{"formula": "Ga3≡N• dangling bond near the Al₂SiO₅/GaN(0001) interface", "case": "1.3 Å inside GaN from interface 2, Al₂SiO₅/GaN on the (0001̄) N face", "xc": "HSE06 hybrid DFT", "remark": "one site in one model; this method failed its lab check on Si and SiC", "E(0/-1) − EV, with EV of GaN [eV]": 1.34}
{"formula": "C_Al in Al₃Ta(110) (Al-terminated, top-plane site)", "case": "C displaced from the lattice site after relaxation", "xc": "r2SCAN+rVV10 on rescaled rev-vdW-DF2 geometries", "remark": "the same calculation in rev-vdW-DF2 missed its lab check on pure metals", "energy cost of replacing one aluminum atom by carbon, relative to gaseous CH₄ less 2 H₂ and to solid aluminum [eV]": 3.78, "segregation energy relative to the equivalent site 5.3 Å below the surface (negative if this site is favored) [eV]": -0.49}
{"formula": "gas-phase reaction SnMe3(NH2) → SnMe2(NH2) + Me", "xc": "a collision-limit estimate on ωB97M-V//PBE0-D3(BJ)", "remark": "not checked against measurements", "log10 of the upper limit to the high-pressure-limit rate constant (s⁻¹) at 200 °C": -13.2, "log10 of the upper limit to the high-pressure-limit rate constant (s⁻¹) at 300 °C": -7.7, "log10 of the upper limit to the high-pressure-limit rate constant (s⁻¹) at 400 °C": -3.9}
{"formula": "pristine W(110)", "case": "imidazole adsorbed, supercell area of 1.13 nm²", "xc": "transition-state theory on optB88-vdW//r2SCAN+rVV10", "remark": "not checked against measurements", "Arrhenius activation energy of molecular desorption at 250 °C [eV]": 2.32, "lg(k_des/s⁻¹), molecular desorption, T = 150 °C": -8.5, "lg(k_des/s⁻¹), molecular desorption, T = 250 °C": -3.2, "lg(k_des/s⁻¹), molecular desorption, T = 350 °C": 0.3, "lg(k_des/s⁻¹), molecular desorption, T = 450 °C": 2.9}
{"formula": "monoclinic ZrO2", "sg": "P21/c", "case": "vacancy of O, charge +2, on the O site with 3 Zr at 2.05 to 2.16 Å, atom: Zr with 6 O at 2.04 to 2.22 Å, 2.3 Å from the defect", "xc": "PBEsol ΔSCF on r2SCAN geometries", "remark": "such values missed their lab check, which had only other elements", "Zr 3d core-electron binding energy shift (ΔCEBE) relative to the pristine lattice [eV]": 0.48}
{"formula": "Y₃Al₅O₁₂ garnet", "case": "Ge incorporated on the Al sublattice (GeAl), Wyckoff position 24d, coordinated by 4 O at an average distance of 1.77 Å", "xc": "HSE06 hybrid DFT", "remark": "the host's gap may be too narrow; this method missed its lab check", "charge-state transition level (+/-) referenced to the VBM [eV]": 5.38, "charge-state transition level (+/-) under the CBM [eV]": 0.91}
{"formula": "copper", "sg": "Fm3̄m", "case": "Rh solute–vacancy exchange jump into a neighboring Cu site, d = 2.53 Å, Δ(x, y, z) = (0, 0.5, 0.5) in fractional coordinates", "xc": "RPBE + a wind-force scattering model", "remark": "the same calculation in r2SCAN missed its lab check", "electromigration wind-force coefficient K, Z*_wind × ρ, with j parallel to the jump vector (negative = force in the direction of electron flow) [micro-ohm cm]": -356}
{"formula": "5-layer stack of MoS2 in AbA CaC BcB AbA BaB stacking", "case": "stacking listed bottom to top, anions in uppercase", "xc": "rev-vdW-DF2 with spin-orbit coupling", "remark": "not checked against measurements", "average electrostatic potential at the atoms of layer 2 relative to those of layer 1 (layers numbered from the bottom) [mV]": 71.3, "average electrostatic potential at the atoms of layer 3 relative to those of layer 2 (layers numbered from the bottom) [mV]": 63.2, "average electrostatic potential at the atoms of layer 4 relative to those of layer 3 (layers numbered from the bottom) [mV]": 61.5, "average electrostatic potential at the atoms of layer 5 relative to those of layer 4 (layers numbered from the bottom) [mV]": -9.0}
{"formula": "CuAu-ordered Ga₀.₅Al₀.₅As", "sg": "P4̄m2", "case": "interstitial Mg atom (Mgᵢ), ordered alloy, chemical potentials referenced to the elemental phases", "xc": "HSE06 hybrid DFT", "remark": "a lower state may be missing; the guest may have taken a host atom's site; not checked against measurements", "E_f(q = 0, EF = E_VBM) [eV]": 1.85}
{"formula": "amorphous SiO2 with 4.1 OH per nm²", "case": "reaction O-H* + Hf(OtBu)4 → O-Hf(OtBu)3* + tBuOH (Hf(OtBu)4 = tetrakis(tert-butoxo)hafnium) at a full inhibitor layer of acetic acid (bound by AcOH + OH* → C2H3O2* + H2O; 3.4 per nm²), less one molecule per cell,, 1.45 nm² cell", "xc": "ωB97M-V//r2SCAN+rVV10", "remark": "not checked against measurements; one patch of a glass that a learned potential made; the separated products may be too high; the slab has a lower form", "reaction energy between isolated reactants and isolated products [eV]": -1.00}
{"formula": "rutile-structured TiO₂ with O-site co-substitution of 1 N and 1 F per 16-f.u. supercell", "case": "lowest arrangement found, stress-free, space group Fmm2, the ideal rutile cell's axes a ≤ b", "xc": "r2SCAN+rVV10", "remark": "not checked against measurements; functionals disagree on how polar it is; the cell is polar, so this may be a frozen ferroelectric's response; undoped rutile TiO2 comes out much too soft; includes local shifts around the defects", "polarization estimated from nominal ionic charges [μC/cm2]": 2.4}
{"formula": "elementary step SiICH₂CHCH₂* → CH₂CHCH₂* + SiI* on Si-terminated PtSi(011) (b < a < c setting)", "xc": "harmonic transition-state theory on optB88-vdW//rev-vdW-DF2", "remark": "the same calculation in rev-vdW-DF2 missed its lab check on barriers", "log10(k1/s⁻¹), forward step, T = 200 °C": 7.9, "log10(k1/s⁻¹), forward step, T = 300 °C": 9.0, "log10(k1/s⁻¹), forward step, T = 400 °C": 9.8, "log10(k_rev/s⁻¹) at 300 °C, per site at unit coverages": 11.0}
{"formula": "bare C54-TiSi2(001)", "case": "C atom (bonded to 3 H and N; one of 2 alike) of intact adsorbed HNMe2, coverage 0.64 per nm²", "xc": "r2SCAN ΔSCF on r2SCAN+rVV10 geometries", "remark": "not checked against measurements; the thin slab distorts; the surface is metastable, as it has a lower form", "core-level C 1s binding-energy shift (relative to C bonded to 3 H and N in gaseous HNMe2, after adding the adsorbate-free surface's work function) [eV]": -1.16, "initial-state part of the C 1s shift (relative to C bonded to 3 H and N in gaseous HNMe2, after adding the adsorbate-free surface's work function) [eV]": 1.05, "final-state (screening) part of the C 1s shift (relative to C bonded to 3 H and N in gaseous HNMe2, after adding the adsorbate-free surface's work function) [eV]": -2.21}
{"formula": "4H-SiC(0001), with one H on each top Si atom", "case": "reaction Si-H* + MoOCl4 → Si-MoOCl3* + HCl, 0.98 nm² cell", "xc": "rev-vdW-DF2//r2SCAN+rVV10", "remark": "r2SCAN+rVV10 missed its lab check on barriers; a lower path may exist; a spin crossing wasn't calculated; an electron probably moves on adsorption; on the hexagonally stacked one of this polytype's two terraces", "activation barrier from the adsorbed state [eV]": 2.50}
{"formula": "CoSi(100), Co/Si-terminated: SiH₂SiH₂* → 2 SiH₂*", "xc": "harmonic transition-state theory on optB88-vdW//rev-vdW-DF2", "remark": "the same calculation in rev-vdW-DF2 missed its lab check on barriers; the saddle has no imaginary mode on a rigid slab", "log10(k1/s⁻¹), forward step, T = 200 °C": 7.1, "log10(k1/s⁻¹), forward step, T = 300 °C": 8.2, "log10(k1/s⁻¹), forward step, T = 400 °C": 8.9, "log10(k_rev/s⁻¹) at 300 °C, per site at unit coverages": 10.9}
{"formula": "Si₀.₅Ge₀.₅(100)(2×1) with two H per dimer (one on each atom)", "case": "etch step (*Ge)(*Si)SiF2 + HF(g) → (*Ge)SiF3 + *SiH (HF breaking the Si-Si back bond; once the site has reacted with 1 HF), at the Si that starts bonded to F at 1.60, F at 1.61, Si at 2.35 and Ge at 2.39 Å, whose 2.35 Å bond breaks, 1.22 nm² cell", "xc": "r2SCAN+rVV10", "remark": "not checked against measurements; one random arrangement of the alloy", "initial-state adsorption energy Ead (negative for binding) [eV]": -0.30, "reaction energy from separated reactants to product [eV]": -1.31}
{"formula": "P-site-doped InP (F-43m) with 6.1×10²⁰ Te atoms per cm³ (3.12% of that sublattice)", "case": "ordered doping with neutral centers, lattice parameters constrained to undoped r2SCAN+rVV10 values, excluding spin-orbit coupling", "xc": "r2SCAN meta-GGA", "remark": "not checked against measurements", "band velocity at the Fermi surface normalized to the undoped band's (corrected for the dopant array's band folding)": 1, "retained spectral weight (unfolded band, Fermi surface) [%]": 99, "Te character of the band at the Fermi surface [%]": 1.5, "projected weight of the undoped band on the atom to be replaced, at the Fermi surface [%]": 1.2}
{"formula": "the gas-phase dissociative ionization e⁻ + BH2(OEt) → BH(OEt) + H⁺ + 2 e⁻", "xc": "CCSD(T)//ωB97X-D3(BJ)", "remark": "not checked against measurements", "thermodynamic threshold (T = 0 K) [eV]": 18.03}
{"formula": "pristine Ru(0001)", "case": "tricarbonyl(2,3-dimethylbutadiene)ruthenium adsorbed on a full inhibitor layer of acetylacetone (enol) (bound by Hacac → C5H7O2* + ½ H2; 2.5 per nm²), surface cell area 1.57 nm², p = 10 Pa", "xc": "transition-state theory on r2SCAN+rVV10", "remark": "not checked against measurements; it binds more strongly between the inhibitors; rates may be too high at low temperature; with estimated vibrations", "log₁₀ of the equilibrium fractional surface coverage of the undissociated molecule at 250 °C, reactions excluded": -7.8}
{"formula": "Sc3RhC4", "sg": "Immm", "case": "r2SCAN structure, axes a < b < c", "xc": "DFT (PBEsol)", "remark": "the lattice has imaginary phonons at 295 K in one or more functionals", "ρ₀λ product along a (constant mean free path approximation) [×10⁻¹⁶ Ω m²]": 13.1, "ρ₀λ product along b (constant mean free path approximation) [×10⁻¹⁶ Ω m²]": 11.3, "ρ₀λ product along c (constant mean free path approximation) [×10⁻¹⁶ Ω m²]": 79.6, "resistivity × mean free path (constant MFP, based on direction-averaged conductivity) [×10⁻¹⁶ Ω m²]": 16.9}
{"formula": "gaseous BMe2(CH2tBu)", "case": "name: dimethyl(neopentyl)borane", "xc": "ωB97M-V//ωB97X-D3(BJ)", "weight of C-centered 2p orbitals in the vertical-ionization hole orbital [%]": 70, "weight of H-centered 1s orbitals in the vertical-ionization hole orbital [%]": 14, "weight of B-centered 2p orbitals in the vertical-ionization hole orbital [%]": 13, "√⟨r²⟩ of the orbital emptied upon vertical ionization [Å]": 2.2}
{"formula": "wurtzite AlN", "sg": "P63mc", "case": "Ge on N's site, charge +1, spin 1, about Cs symmetry, nucleus: Al with 4 N at 1.86 to 1.93 Å, 4.71 Å from the atom with the most spin, mean of 2 alike", "xc": "DD-PBE0 on HSE06 geometries", "net spin within the atom's Voronoi cell [electrons]": 0.008}
{"formula": "amorphous TiO₂ with 4.1×10¹⁴ OH/cm²", "case": "H2 adsorbed on a full inhibitor layer of ethanol (bound by EtOH + OH* → C2H5O* + H2O; 4.1 per nm²), supercell area of 1.46 nm²", "xc": "ωB97M-V//r2SCAN+rVV10", "remark": "r2SCAN+rVV10 missed its lab check on layers' densities and losses; one patch of a glass that a learned potential made", "molecular E_ads, negative for exothermic adsorption [eV]": -0.11}
{"formula": "dimolybdenum carbide", "sg": "Pbcn", "case": "Ni incorporated on the Mo sublattice (NiMo), element-rich limits at μi = μi(pure element) or where a vacancy formation energy reaches zero, other compounds neglected", "xc": "r2SCAN meta-GGA", "remark": "not checked against measurements", "dissolution energy of Ni from bulk Ni (Mo-rich) [eV]": 1.14, "dissolution energy of Ni from bulk Ni (C-rich) [eV]": 0.88}
{"formula": "gas-phase dissociation SiMe2(NMe2)2⁺ → SiMe(NMe2)2 + CH3⁺", "xc": "ωB97M-V//ωB97X-D3(BJ)", "remark": "not checked against measurements", "energy of dissociation at 0 K [eV]": 6.43}
{"formula": "the reaction CH3C(C)CH3* → CH3C(C)CH2* + H* on Ni(111)", "xc": "harmonic transition-state theory on r2SCAN+rVV10//rev-vdW-DF2", "remark": "the same calculation in rev-vdW-DF2 missed its lab check on barriers", "log10(k1/s⁻¹), forward step, T = 200 °C": 4.8, "log10(k1/s⁻¹), forward step, T = 300 °C": 6.1, "log10(k1/s⁻¹), forward step, T = 400 °C": 7.1, "log10(k_rev/s⁻¹) at 300 °C, per site at unit coverages": 5.9}
{"formula": "diamond cubic Si", "sg": "Fd-3m", "case": "N on Si's site next to Sn on Si's site, charge 0, spin 1/2, about C3v symmetry, nucleus: Si with 4 Si at 2.35 to 2.37 Å, 7.63 Å from the atom with the most spin, mean of 3 alike", "xc": "r2SCAN on HSE06 geometries", "net spin within the atom's Voronoi cell [electrons]": 0.006}
{"formula": "reaction TiCl₄(AsH₃)(g) → TiCl₃(AsH₃)(g) + Cl(g)", "xc": "r2SCAN-D4//ωB97X-D3(BJ)", "remark": "not checked against measurements", "bond dissociation energy at 0 K [eV]": 3.70}
{"formula": "strontium–cadmium neutral-atom pair in isolation", "case": "ΔE = E_pair − ΣE_atom, lowest electronic state identified", "xc": "scalar-relativistic MP2", "remark": "not checked against measurements", "interaction energy at a separation of 3 Å [eV]": 0.344, "interaction energy at a separation of 3.25 Å [eV]": 0.095, "interaction energy at a separation of 3.5 Å [eV]": -0.020}
{"formula": "amorphous InGaZnO4", "case": "O atom (bonded to 2 In and 1 Ga; 2.81 Å from the defect) at an O vacancy holding one H (charge +1; as H on metal; the missing O was bonded to 3 In and 1 Ga; nearest metals In at 1.9 Å, In at 2.1 Å, Ga at 2.4 Å, In at 2.4 Å and Ga at 3.3 Å)", "xc": "LAK on r2SCAN geometries", "remark": "such values missed their lab check; a learned potential made the glass; includes a lasting rearrangement of the glass", "nuclear quadrupole coupling constant C_Q of ¹⁷O [MHz]": 4.78}
{"formula": "CH₃NCH₂ on Si-terminated tetragonal MoSi₂(112)", "xc": "detailed balance with unit sticking on r2SCAN+rVV10//rev-vdW-DF2", "remark": "the same calculation in rev-vdW-DF2 missed its lab check on binding energies", "log10 of the rate constant for desorption in s⁻¹ at 200 °C": -0.8, "log10 of the rate constant for desorption in s⁻¹ at 300 °C": 2.5, "log10 of the rate constant for desorption in s⁻¹ at 400 °C": 4.7}
{"formula": "6-atom Ru cluster on bare W-terminated WC(0001)", "case": "adsorbed without reacting with the surface", "xc": "DFT (PBEsol)", "remark": "the same calculation in r2SCAN+rVV10 missed its lab check", "energy of the heaped or upright form less the flat-lying form [eV]": 3.16}